Co<sub>2</sub>PtSi<sub>2</sub>(100) surface (space group P4/mbm, #127), 9.9 Å thick film by GGA-PBEsol -> net spin moment 0.11 μ_B/atom
Bi2InS4I (space group C2/m) by r2SCAN meta-GGA -> ΔE<sub>f</sub> -0.59 eV/atom
TiNbMo4 (space group Cmmm) by GGA-PBEsol -> V/N 15.6 Å³ per atom
MgSc<sub>2</sub>In (space group Fm-3m, #225), Ca<sub>Mg</sub>, substitution level 1/8 by SG4 (remark: doubtful: it includes the strain energy of another functional's geometry) -> substitution energy E<sub>sub</sub> 1.00 eV
SrAuZnSi<sub>2</sub>(100) surface (space group I-4m2, #119), 4.3 Å thick film by r2SCAN meta-GGA -> work function 3.53 eV
Rh<sub>2</sub>CuAl (space group P4/mmm, #123), Cu<sub>Al</sub> (q = 0), vs. pure elements, 32 atoms/cell by r²SCAN+SOC (remark: doubtful: it includes the strain energy of another functional's geometry) -> defect formation enthalpy ΔH<sub>f</sub> 2.73 eV
WAl (space group P4/nmm), (110) surface, 11.5 Å film by HSE06 hybrid DFT (remark: doubtful: it includes the strain energy of another functional's geometry) -> surface energy γ 2.16 J/m^2
Au (space group Im-3m) by r2SCAN meta-GGA -> D(E) averaged from about 0.2 eV below to about 0.2 eV above E<sub>F</sub> 0.270 states/eV per atom, average electron speed at the Fermi level 14.68 10⁵ m/s
Au2Ga2Sn (space group P63/mmc) by PET-MAD-S 1.6 (machine-learned potential) -> bulk modulus B<sub>0</sub> 82 GPa
Ga<sub>7</sub>N<sub>3</sub>P<sub>4</sub> (space group Cm, #8), Si<sub>Ga</sub> (site 4 of 7), substitution level 1/21 by HSE06 hybrid DFT -> substitution energy E<sub>sub</sub> -0.17 eV
CdHgSe2 (space group Cm), (010) surface, 6.5 Å film by HSE06 hybrid DFT -> E<sub>vac</sub> − E<sub>VBM</sub> 5.94 eV
RhCoZnAl(110) surface (space group F-43m, #216), 8.2 Å thick film by HSE12s (remark: doubtful) -> work function 4.69 eV